Computed values

With r2SCAN, we obtain for CoPtCu10 (space group C2/m) a shortest Pt–neighbor distance in the first coordination shell of 2.574 Å and a distance from Pt to its farthest first-shell neighbor of 2.594 Å.

With r2SCAN, we obtain for Pt4Si3Ge (space group Pm, monoclinic) a shortest Pt–neighbor distance in the first coordination shell of 2.398 Å and a distance from Pt to its farthest first-shell neighbor of 3.012 Å.

With r2SCAN+D3(BJ), we obtain for Pt2SSe3 (space group Cm, monoclinic) a shortest Pt–neighbor distance in the first coordination shell of 2.405 Å and a distance from Pt to its farthest first-shell neighbor of 2.524 Å.